First-principles data

We ran DFT-PBEsol on intermetallic Sc₂Co₂Zn (space group Immm) and found that its heat of formation is -0.4 eV per atom.
We ran GAM on In2PSb (space group I-42d) and found that its heat of formation is 0.0 eV per atom.
When intermetallic MnFe₂Co₃ (space group Cmmm) is calculated with PET-OMat-S (machine-learned potential), the heat of formation is 0.0 eV per atom.
We ran DFT (LDA) on intermetallic Zr₂Sn (space group Pnma) (remark: doubtful: it includes the strain energy of another functional's geometry) and found that its heat of formation is -0.5 eV per atom.